First-principles data

- Sc2CoSi2 (space group #127), neutral Co antisite on the Si site (Co_Si), 30-atom supercell: r2SCAN density of states within about 0.4 eV of the Fermi level 0.595 states/eV per atom, spin polarisation near the Fermi level -6.90 %, net spin moment of the cell 6.963 μB, largest spin moment on one atom 1.558 μB
- Ba2SiTeS3 (space group #9): HSE06 (remark: doubtful: it includes the strain energy of another functional's geometry) energy of mixing from Ba2SiS4 and Ba2SiTe4 in the Ama2 structure -7.450 meV/atom
- LaCrCl3F3 (space group #42): r2SCAN (remark: doubtful: the cell and its end members may not have kept one structure) energy of mixing from LaCrF6 and LaCrCl6 in the Fm-3m structure -3.098 meV/atom
- Al2B2PSbAs2 (space group #1): r2SCAN energy of mixing from Al2B2PAs3 and Al2B2PSb3 in the Cm structure 58.35 meV/atom
- RbHS (space group #160), (11-20) face, d_slab = 12.9 Å: r2SCAN+D3(BJ) electron affinity 1.24 eV
- LuNbO4 (space group #12), (0 0 1) face, d_slab = 6.7 Å: r2SCAN surface energy 1.17 J/m²
- Hf2ZrSe4Te2 (space group Cm), sheet, 2 layers: HSE06+D3 electron affinity 4.85 eV
- In4GaNAs4 (space group I-4): r2SCAN+D4 formation energy -0.30 eV per atom
- WMo2Ru3 (space group P-6m2), neutral Mo-on-W antisite, 54-atom cell: r2SCAN mean outward shift of the defect site's first shell of neighbours -0.001 Å, largest shift of a host atom 0.004 Å
- Mo2S2SeTe (space group #8), freestanding sheet, 1-layer slab: r2SCAN (remark: doubtful: it includes the strain energy of another functional's geometry) formation energy -0.74 eV per atom
- LuInTe2 (space group #8): r2SCAN volume 33.4 Å³ per atom
- KLi2SbSe4 (space group #121), (1 0 0) face, d_slab = 10.5 Å: HSE06 electron affinity 3.91 eV
- BaCu2InS4 (space group #121), neutral vacancy on the Ba sublattice (V_Ba), 32-atom supercell: LDA (remark: doubtful: the average over energy may be far from the value at the Fermi level itself, and can even change the other way) density of states within about 0.4 eV of the Fermi level 0.534 states/eV per atom
- hexagonal Mn3Ge (space group #194), Ag replacing Ge (Ag_Ge), 1 of 6 replaced: r2SCAN substitution energy 1.13 eV
- Mo2RuTe4 (space group #2): HSEsol (remark: doubtful) mean electron effective mass 0.82 electron masses
- Ta3Nb2Te4 (space group #8): MACE-MPA-0 (machine-learned potential) (remark: doubtful: the cell and its end members may not have kept one structure) energy of mixing from Nb5Te4 and Ta5Te4 in the I4/m structure 17.87 meV/atom